Compound	Symmetry	System	experiment	Functional	Remark	Result
HfTi3C2N2	R3m	(11-20) surface, 4.6 Å film	-	MACE-MPA-0 (machine-learned potential)	-	γ_surf 3.09 J m⁻²
Ga2AlInAs2Sb2	C2/m	-	-	PET-OMAD-S (machine-learned potential)	-	V/N 27.5 Å3/atom
Mg5Si3	Fmmm	As-on-Si substitution (5-fold site), 1 in 12	-	DFT (PBEsol)	-	D(E) averaged from about 0.4 eV below to about 0.4 eV above E_F 0.333 states/eV per atom
Ga3NPSb	P3m1	(11-20) surface, 7.5 Å film	-	DFT (PBEsol)	-	γ_surf 0.23 J m⁻²
CaMg2AsSb	P3m1	neutral antisite Ca on the Mg sublattice (4-fold site), 45-atom cell, from the pure elements	-	SevenNet-0 (machine-learned potential)	-	E_f -0.33 eV
Pt2BiSe3	R-3m	neutral vacant Bi site, 48-atom cell	-	r²SCAN+D3(BJ)	-	average outward breathing displacement of the defect's nearest neighbours -0.018 Å; largest atomic shift in the host crystal 0.083 Å
La4As2TeS	Imma	(110) surface, 12.2 Å film	-	DFT (PBEsol)	-	D(E) averaged from about 0.2 eV below to about 0.2 eV above E_F 0.366 states/eV per atom
Y2Ge	P31m	Al-on-Ge substitution (site 2 of 2), 1 in 9	-	r²SCAN+SOC	-	D(E) averaged from about 0.4 eV below to about 0.4 eV above E_F 1.106 states/eV per atom
LaCuPdSb2	P4/nmm	neutral B interstitial, 40-atom cell	-	r²SCAN+D3(BJ)	-	D(E) averaged from about 0.4 eV below to about 0.4 eV above E_F 0.329 states/eV per atom
Sc12GaAl3	P4/mmm	neutral vacant Sc site (site 5 of 5), 32-atom cell	-	hybrid DFT (HSE06)	-	D(E) averaged from about 0.4 eV below to about 0.4 eV above E_F 1.028 states/eV per atom
WMo3P6As2	Cm	Si-on-P substitution (site 2 of 6), 1 in 18	-	DFT (r2SCAN)	-	cell length a 11.38 Å; length of lattice vector b 3.192 Å; c 10.14 Å; average distance from the dopant site to its 5 nearest neighbors 2.473 Å; relative change in mean atomic volume 0.197 %
Y4Sc3	I4/mmm	(101) surface, 13.6 Å film	-	optPBE-vdW	-	computed energy band gap 0.00 eV
Ag2Al2STe3	C2	-	-	DFT (r2SCAN)	-	computed energy band gap 1.69 eV
Ca2Pt3ZnSi4	C222	Ga substituting for Si (site 1 of 3), 1 in 12	-	DFT (r2SCAN)	-	cell length a 5.882 Å; length of lattice vector b 5.898 Å; c 10.10 Å; average distance from the dopant site to its 4 nearest neighbors 2.507 Å; relative change in mean atomic volume 0.629 %
Sr2Rh4InAs3	C222	Ru-on-Rh substitution (site 2 of 3), 1 in 12	-	DFT (PBEsol)	-	substitutional energy 0.34 eV
Zr2N2O	I4/mmm	-	-	vdW-DF2	doubtful	electron band mass 0.39 m₀
Sn4GeSe5	I4	(110) surface, 13.1 Å film	-	DFT (PBEsol)	-	mean nearest-neighbour (NN) spacing 2.724 Å; vertical distance between the film's topmost and bottommost nuclei 11.44 Å; min. internuclear distance 2.571 Å
CdSbO2Cl	P21/m	(010) surface, 10.0 Å film	-	DFT (r2SCAN)	-	electron affinity (EA) 3.14 eV
Sc2BiSbTe6	-	Br-on-Te substitution (site 1 of 6) in a sheet, 1 in 12	-	LAK	doubtful	WF 4.43 eV
tin ditelluride (SnTe2)	P63mc	Bi-on-Sn substitution, 1 in 8	-	r²SCAN+SOC	doubtful: it includes the strain energy of another functional's geometry	substitutional energy 0.53 eV
VMn2Al5	I4/mmm	(100) surface, 9.5 Å film	-	DFT (r2SCAN)	doubtful	computed energy band gap 0.00 eV
CdI2	P-3m1	sheet, 2 layers	bulk CdI2 (phase not stated): band gap 3.1 eV (bulk)	mBEEF	-	computed energy band gap 2.94 eV
La3PdGe3	Imm2	-	-	hybrid DFT (HSE06)	doubtful: it includes the strain energy of another functional's geometry	formation energy -0.99 eV atom⁻¹
Nb2CuC MAX phase	-	neutral vacant Nb site, 32-atom cell	-	DFT (r2SCAN)	-	average outward breathing displacement of the defect's nearest neighbours 0.073 Å; largest atomic shift in the host crystal 0.253 Å